Within r2SCAN (VASP), Li_Ru at the ISF on the (111) plane in cubic ruthenium (Fm-3m, #225) (relative to its site in the bulk) (remark: not checked against measurements) is found to have a site energy at 1.1 Å from the fault center (hexagonal stacking) of 0.170 eV, a site energy ΔE in a cubic (ABC) stacking environment, 3.2 Å from the central plane of the planar defect of -0.002 eV, a site energy ΔE in a cubic (ABC) stacking environment, 5.4 Å from the central plane of the planar defect of -0.103 eV and a site energy ΔE in a cubic (ABC) stacking environment, 9.8 Å from the central plane of the planar defect of -0.019 eV.
Ge replacing Sc at the coherent twin interface with (111) twin plane in cubic scandium trialuminide (Pm-3m, #221) (a mirror twin, relative to its site in the bulk) was studied in r2SCAN (VASP) (remark: not checked against measurements; the reference site may not be converged), where its site energy at 0.0 Å from the fault center with 12 Al neighbors equals -0.169 eV, its site energy at 2.3 Å from the fault center with 12 Al neighbors equals -0.151 eV and its site energy at 4.7 Å from the fault center with 12 Al neighbors equals 0.032 eV.
Ge on Si's site at the intrinsic stacking fault on (111) in SiC (F-43m) (charge 0, relative to its site in the bulk) was studied in PBEsol on rescaled r2SCAN geometries (VASP) (remark: not checked against measurements), where its E_site at d = 0.3 Å from the fault center (cation-face side, hexagonal layer) equals -0.006 eV and its site energy at 2.2 Å from the fault center toward the anion face (hexagonal stacking) equals -0.016 eV.
Silicon on a gallium site at an antiphase domain boundary lying on (110) in cubic gallium arsenide (F-43m, #216) (after sliding sideways from the ideal structure, charge +1, relative to its site in the bulk) was studied in r2SCAN (VASP) (remark: not checked against measurements; the reference site may not be converged), where its segregation energy at a site with 1 gallium and 3 arsenic neighbours, 0.9 Å from the fault centre equals -0.206 eV, its site energy at 3.0 Å from the fault center with 4 As neighbors equals 0.069 eV, its site energy at 5.0 Å from the fault center with 4 As neighbors equals -0.022 eV and its site energy at 7.0 Å from the fault center with 4 As neighbors equals 0.033 eV.
Sc_Si at the ESF on the (111) plane in cubic silicon (Fd-3m, #227) (charge -1, relative to its site in the bulk) was studied in r2SCAN (VASP) (remark: not checked against measurements; a lower structure may be missing), where its site energy ΔE in a cubic (ABC) stacking environment, 1.2 Å from the central plane of the planar defect equals -0.146 eV, its site energy at 2.0 Å from the fault center (hexagonal stacking) equals -0.017 eV, its site energy at 4.3 Å from the fault center (hexagonal stacking) equals -0.034 eV, its site energy ΔE in a cubic (ABC) stacking environment, 5.1 Å from the central plane of the planar defect equals -0.130 eV and its site energy ΔE in a cubic (ABC) stacking environment, 13.8 Å from the central plane of the planar defect equals 0.001 eV.
Within r2SCAN (VASP), Pb_Al at the ISF on the (111) plane in cubic aluminum (Fm-3m, #225) (relative to its site in the bulk) (remark: not checked against measurements) is found to have a site energy at 1.2 Å from the fault center (hexagonal stacking) of -0.121 eV, a site energy ΔE in a cubic (ABC) stacking environment, 3.5 Å from the central plane of the planar defect of -0.011 eV, a site energy ΔE in a cubic (ABC) stacking environment, 5.8 Å from the central plane of the planar defect of -0.022 eV and a site energy ΔE in a cubic (ABC) stacking environment, 10.4 Å from the central plane of the planar defect of 0.001 eV.
Within PBEsol on rescaled r2SCAN geometries (VASP), As_Ge at the ISF on the (111) plane in cubic germanium (Fd-3m, #227) (charge 0, with its carrier, as in a heavily doped crystal, relative to its site in the bulk) (remark: not checked against measurements) is found to have a site energy at 0.4 Å from the fault center (hexagonal stacking) of -0.033 eV and a site energy at 2.9 Å from the fault center (hexagonal stacking) of -0.023 eV.
Cd on Ga's site at the antiphase boundary on (110) in GaP (F-43m) (after sliding sideways from the ideal structure, charge -1, relative to its site in the bulk) was studied in r2SCAN (VASP) (remark: not checked against measurements; the reference site may not be converged), where its segregation energy at a site with 3 phosphorus and 1 gallium neighbours, 0.9 Å from the fault centre equals 0.246 eV, its site energy at 2.9 Å from the fault center with 4 P neighbors equals -0.162 eV, its site energy at 4.9 Å from the fault center with 4 P neighbors equals 0.035 eV and its site energy at 6.8 Å from the fault center with 4 P neighbors equals -0.092 eV.